Task: estimate the HSE06-D3(BJ)//r2SCAN+rVV10 result for the reaction O-[C2H6ClSi]* + HfCl4 → O-HfCl3* + [C2H6ClSi]Cl at a full inhibitor layer of dichlorodimethylsilane (bound by SiMe2Cl2 + H* → SiC2H6Cl* + HCl; 2.8 per nm²), less one molecule per cell, on amorphous SiO<sub>2</sub> with 4.1 OH per 100 Å² of surface (1.45 nm² surface unit cell) (remark: not checked against measurements; one patch of a glass that a learned potential made; the slab has a lower form).
Answer: transition-state energy (relative to the separated reactants) 1.24 eV, activation barrier (from the adsorbed state) 2.27 eV, reaction energy (from the separated reactants to the adsorbed products) -0.04 eV and reaction energy (from the separated reactants to the separated products) -0.13 eV